Calculated properties

CaPbBr₄ [C2/m, no. 12]; DFT-HSE06; calculated layer band gap: 4.25 eV
Bi₂Ge₂S₅ [P3̄m1, no. 164]; r2SCAN+rVV10; calculated layer band gap: 0.86 eV; calculated layer least direct gap: 0.94 eV; calculated layer band gap with spin-orbit coupling: 0.56 eV
CeAg₂I₈ [C2/m, no. 12]; DFT-HSE06; calculated layer band gap: 1.54 eV
C₅H₈NO₄Tl [P2₁, no. 4]; r2SCAN+rVV10; calculated layer band gap: 3.93 eV; calculated layer least direct gap: 4.13 eV; calculated layer band gap with spin-orbit coupling: 3.76 eV
UBr₂Cl [Cmcm, no. 63]; DFT-HSE06; calculated layer band gap: 2.15 eV
HAsTeO₅ [P2₁/c, no. 14]; DFT-HSE06; calculated layer band gap: 5.11 eV
Sb3PoBr7 [Cm]; r2SCAN+rVV10; calculated layer band gap: 1.99 eV; calculated layer least direct gap: 2.28 eV
Ca₂SCl₂ [R3̄m, no. 166]; r2SCAN+rVV10; calculated layer band gap: 4.17 eV; calculated layer least direct gap: 4.69 eV
PtP₂O₆F₂ [P3̄, no. 147]; DFT-HSE06; calculated layer band gap: 4.48 eV
InPaI₆ [C2/m, no. 12]; DFT-HSE06; calculated layer band gap: 1.71 eV
Li(NH3)At [P21]; r2SCAN+rVV10; calculated layer band gap: 3.99 eV; calculated layer band gap with spin-orbit coupling: 3.21 eV
AsP [C2/m, no. 12]; DFT-HSE06; calculated layer band gap: 2.16 eV